DFT results

With r²SCAN, we obtain for AlCuNb [Amm2] a resistivity at 300 K of a square wire 8 nm wide in r2SCAN, with any correction for spin-orbit coupling of 55.7 μΩ cm, a Drude lifetime of the electrons at 300 K in r2SCAN, with any correction for spin-orbit coupling of 14.9 fs, a phonon-limited resistivity at 77 K by Ziman's formula in r2SCAN, with any correction for spin-orbit coupling of 7.75 μΩ cm, a plasma energy in r2SCAN, with any correction for spin-orbit coupling of 2.34 eV, a rise of the phonon-limited resistivity with temperature at 300 K in r2SCAN, with any correction for spin-orbit coupling of 0.375 % per K and a ratio of the highest to the lowest resistivity by direction of 2.23.

With r²SCAN, we obtain for AlZr3C [Cmcm] a resistivity at 300 K of a square wire 8 nm wide in r2SCAN, with any correction for spin-orbit coupling of 26.7 μΩ cm, a Drude lifetime of the electrons at 300 K in r2SCAN, with any correction for spin-orbit coupling of 8.9 fs, a phonon-limited resistivity at 77 K by Ziman's formula in r2SCAN, with any correction for spin-orbit coupling of 5.13 μΩ cm, a plasma energy in r2SCAN, with any correction for spin-orbit coupling of 3.76 eV, a rise of the phonon-limited resistivity with temperature at 300 K in r2SCAN, with any correction for spin-orbit coupling of 0.386 % per K and a ratio of the highest to the lowest resistivity by direction of 4.39.